When GaAlAs₂ (space group Cm) is calculated with r2SCAN, the shortest Al nearest-neighbour distance is 2.449 Å and the distance from aluminum to the furthest atom in its first coordination sphere is 2.465 Å.
We ran PBEsol on Ga₂AlBP₄ (space group Pm) and found that its shortest Al nearest-neighbour distance is 2.304 Å and its distance from aluminum to the furthest atom in its first coordination sphere is 2.394 Å.
When Ga₅AlP₅As (space group Cm) is calculated with LDA, the shortest Al nearest-neighbour distance is 2.372 Å and the distance from aluminum to the furthest atom in its first coordination sphere is 2.485 Å.
When InGaAl2O6 (space group Cm) is calculated with PBEsol, the shortest Al nearest-neighbour distance is 1.784 Å and the distance from aluminum to the furthest atom in its first coordination sphere is 2.085 Å.